Computed values

At the MACE-MPA-0 (machine-learned potential) level, a neutral O vacancy (4-fold site) in Ca2IrO4 (Cmmm) (28-atom cell, from the pure elements) shows a formation energy of 3.75 eV. According to r2SCAN meta-GGA, the point defect H_i[0] in monoclinic Mo2Si3C5 (Cm) (30-site supercell) (remark: doubtful: the average over energy may be far from the value at the Fermi level itself, and can even change the other way) has a density of states within about 0.4 eV of the Fermi level of 0.311 states/eV per atom. According to AM05, Hf5Sn3B4N4 (Cm) (remark: doubtful: it includes the strain energy of another functional's geometry) has a formation energy of -0.77 eV per atom. At the r2SCAN meta-GGA level, the (010) surface of GdF3 (Pnma) (3.5 Å film) shows an electron affinity of 3.33 eV. At the r2SCAN+SOC level, the (001) face of monoclinic Hf3Zr2Ti2N7 (C2/m) (film 13.9 angstroms in thickness) shows a work function of 2.39 eV. At the HSE06 hybrid DFT level, trigonal KLiRhF6 (P312) (remark: doubtful) shows a calculated widest gap near the Fermi level of 2.268 eV. At the r2SCAN meta-GGA level, the point defect C_N (site 1 of 7) in rhombohedral Ga2Al5N7 (R3m) (14.3% C-doped) (remark: doubtful) shows a net spin moment of the cell of 0.234 μB and a largest spin moment on one atom of 0.122 μB. According to optB86b-vdW, hexagonal Pt2SnBi (P-6m2) has a density of states within about 0.2 eV of the Fermi level of 0.413 states/eV per atom and a mean Fermi velocity of 8.392 10⁵ m/s. According to DFT (PBEsol), the (100) face of tetragonal Ti5WZn2 (I4/mmm) (film 9.0 angstroms in thickness) has a work function of 4.38 eV. At the DFT (PBEsol) level, the point defect Mo_i[0] in monoclinic K2MoO2S2 (C2/c) (28-site supercell) shows a net spin moment of the cell of 2 μB and a largest spin moment on one atom of 1.269 μB. According to r2SCAN meta-GGA, the (100) face of tetragonal BaIrNiSi2 (I-4m2) (film 6.0 angstroms in thickness) has a work function of 3.24 eV. According to r2SCAN+SOC, the (101) face of tetragonal Ta4VMo (P4/mmm) (film 12.1 angstroms in thickness) has a density of states within about 0.2 eV of the Fermi level of 1.083 states/eV per atom. According to HSE06 hybrid DFT, trigonal GaGeO3 (P-31m) has an electron effective mass of 0.29 electron masses. At the MACE-MPA-0 (machine-learned potential) level, the (100) face of tetragonal Ti3CN2 (P4/nmm) (film 9.0 angstroms in thickness) shows a surface energy of 2.85 J/m². According to DFT-LDA, the point defect V_Se[0] (6-fold site) in triclinic Sb6Se4Te5 (P-1) (30-atom supercell, referenced to the pure elements) (remark: doubtful: it includes the strain energy of another functional's geometry) has a formation energy of 2.05 eV. At the DFT (PBEsol) level, Al substituting for Ge in Ba2ZrGeO6 (Fm-3m) (1 in 4) (remark: doubtful) shows a net spin moment of the cell of 0.296 μB and a largest spin moment on one atom of 0.026 μB. According to DFT (PBEsol), the point defect In_Ge (next to 3 Ge, 2 Ni, 2 Pd and 2 Zr) in monoclinic Zr2PdNiGe4 (Pm) (site fraction 1/16) has a density of states within about 0.4 eV of the Fermi level of 0.350 states/eV per atom. At the HSE06 hybrid DFT level, L12 MnNi3 shows a density of states within about 0.4 eV of the Fermi level of 0.373 states/eV per atom, a spin polarisation near the Fermi level of -41.12 % and a largest spin moment on one atom of 3.953 μB. In the lab, MnNi3 (Pm-3m) shows an ordered moment of 3.2 μB (for Mn, ordered alloy). According to optB88-vdW, the (10-10) surface of La3NiIn3Ge2 (P-62m) (12.9 Å film) has a density of states within about 0.2 eV of the Fermi level of 0.574 states/eV per atom. At the DFT (PBEsol) level, Zn12In (C2/m) shows a density of states within about 0.4 eV of the Fermi level of 0.325 states/eV per atom. At the DFT (PBEsol) level, the point defect V_La[0] in trigonal LaPdIn (P31m) (27-site supercell) shows a density of states within about 0.4 eV of the Fermi level of 0.698 states/eV per atom. According to DFT (PBEsol), the (100) face of orthorhombic Sc2InN3 (Pmmn) (film 9.6 angstroms in thickness) has an electron affinity of 3.73 eV. At the r2SCAN meta-GGA level, the (110) face of tetragonal WMoSi2 (P4mm) (film 6.7 angstroms in thickness) shows a surface energy of 2.29 J/m². According to DFT (PBEsol), the point defect S_O (next to 2 Ta) in tetragonal Ba2FeTaO6 (P4/mmm) (site fraction 1/24) (remark: not the ground state) has a density of states within about 0.4 eV of the Fermi level of 0.202 states/eV per atom, a spin polarisation near the Fermi level of -49.34 % and a largest spin moment on one atom of 3.435 μB.